Simulation summary

compound  symmetry  case  theory  remark  result
Ca6Au2Sn7  C2/m  -  r2SCAN  -  electric field gradient V_zz at Au -14.0 ×10²¹ V/m²; asymmetry parameter of the electric field gradient at Au 0.62; magnitude of C_Q(Au) 185 MHz; Au NQR frequency ν_NQR (highest line) 98.4 MHz
CeHBrCl  P63mc  -  HSE06  -  calculated E_g (monolayer) 4.24 eV
MgRh6SiP3  P-6m2  -  r2SCAN  -  minimum Drude plasma frequency over polarization directions 2.95 eV; energy of the lowest plasmon mode 20.63 eV; width of the energy range where the principal components of Re ε differ in sign 0.00 eV
K3NaPd2F9  P-3m1  -  r²SCAN shifted to the HSE06 gap  -  direct optical absorption coefficient α at λ = 589 nm 26 per μm
NiPtAu2  P4mm  -  r²SCAN+SOC  -  magnetocrystalline anisotropy K -0.11 MJ/m³; magnetic anisotropy ΔE -0.044 meV per magnetic atom
Pb2CeMnO6  C2/m  -  r²SCAN+SOC  -  orbital magnetic moment of manganese with spins along [0.47 0 1] -0.026 μB; Mn orbital magnetic moment (spin quantization axis along b) -0.025 μB
Ce3Au3Bi4  I-43d  at 300 K  r²SCAN+rVV10  -  median mean free path (MFP) of heat-conducting phonons 55 nm; median group velocity of heat-carrying phonons 1.6 km s⁻¹; τ_median of heat-conducting phonons 31 ps
zircon-type ScVO4  I41/amd  Mo on V's site, in the growth that favours it most  r²SCAN with HSE06 band edges  further charges may be stable  formation energy for E_F in the middle of the band gap -0.53 eV